First-principles data

[DD-RSH-CAM] Al₄AsP₃ (P4̄m2, #115), (001) in-plane biaxial strain of +1%: calculated band gap = 2.17 eV
[HISS] BeCd₂Se₄Zn (R3m, #160), in the BeCd₂ZnS₄ lattice: calculated band gap = 2.62 eV
[rMS-RPBEl] Y₃Zn (P4/mmm, #123): calculated band gap = 0.00 eV
[PBEsol0+SOC] GeO₄Ti (P2₁/c, #14), in the GeSiO₄ lattice: calculated band gap = 4.64 eV
[DFT-HSE06] LaPd₄Zn (Cmmm, #65), (100) in-plane biaxial strain of -4.5%: calculated band gap = 0.00 eV
[DFT-HSE06] HgMgO₂ (R3̄m, #166), pressure: 16 GPa: calculated band gap = 2.81 eV
[DFT (LDA)] AlAs₄GaIn₂ (P3m1, #156), in the In₂GaAlP₄ lattice: calculated band gap = 0.16 eV
[DFT-HSE06] Cs2SnCl5Br (I4mm): calculated band gap = 3.56 eV
[DFT-HSE06] GaHfZr (P6₃/mmc, #194): calculated band gap = 0.00 eV
[DFT-HSE06] AgAs₂Ga₃Se₂ (P4̄m2, #115), in the AgAl₃As₂Se₂ lattice: calculated band gap = 1.00 eV
[revTPSS] In₂O₅SeSr₃ (P4/mmm, #123), in the Ba₃In₂O₅Se lattice (remark: doubtful: the gap is so narrow that the bands may be crossed or inverted): calculated band gap = 0.08 eV
[DFT-HSE06] Cu₂MnNi (I4/mmm, #139): calculated band gap = 0.00 eV